Crystal, Space group, Case, Functional, Remark, Principal ²⁷Al hyperfine coupling of smallest magnitude [MHz], Principal ²⁷Al hyperfine coupling of second-largest magnitude [MHz], Principal ²⁷Al hyperfine coupling of largest magnitude [MHz]
wurtzite aluminum nitride, -, "complex formed by a Zr atom occupying an Al lattice site and a N vacancy defect, charge +1, spin 1/2, about Cs symmetry, nucleus: Al with 4 N at 1.87 to 1.89 Å, 3.18 Å from the atom with the most spin, mean of 2 alike", hybrid DFT (HSE06), the isotropic part lacks core polarization, 5.00, 5.54, 7.20
alpha-alumina, R-3c, "complex formed by a Hf atom occupying an Al lattice site and an O vacancy defect, charge -2, spin 1/2, about C1 symmetry, nucleus: Al with 6 O at 1.79 to 2.00 Å, 3.0 Å from the atom with the most spin", hybrid DFT (HSE06), the isotropic part lacks core polarization, 24.6, 25.1, 27.5